DFT results

| formula | space group | functional | result |
|---|---|---|---|
| Au2Bi2O2SeS | Imma | r2SCAN | mean nearest-neighbour (NN) distance of selenium for a coordination number of 2 2.496 Å |
| K2Al2SeS3 | P1 | HSE06 | mean nearest-neighbour (NN) distance of selenium for a coordination number of 2 2.395 Å |
| Cs4Li4SeS3 | Cm | HSE06 | mean nearest-neighbour (NN) distance of selenium for a coordination number of 2 2.332 Å; mean nearest-neighbour (NN) distance of sulfur for a coordination number of 2 2.213 Å |
| Ge2SbSe3 | P21/m | r2SCAN+rVV10 | mean nearest-neighbour (NN) distance of selenium for a coordination number of 2 2.537 Å |
| W2Te5Se | P1 | r2SCAN+rVV10 | mean nearest-neighbour (NN) distance of selenium for a coordination number of 2 2.664 Å |
| Cs2Ti2TeSe3 | P1 | HSE06 | mean nearest-neighbour (NN) distance of selenium for a coordination number of 2 2.453 Å |
| PdSnTeSe3 | P21 | PBEsol | mean nearest-neighbour (NN) distance of selenium for a coordination number of 2 2.545 Å; mean nearest-neighbour (NN) distance of tellurium for a coordination number of 2 2.716 Å |
| W2Te3Se3 | P-1 | r2SCAN+rVV10 | mean nearest-neighbour (NN) distance of selenium for a coordination number of 2 2.626 Å |
| Sr2Ag2ZrSe5 | C2/m | HSE06 | mean nearest-neighbour (NN) distance of selenium for a coordination number of 2 2.684 Å |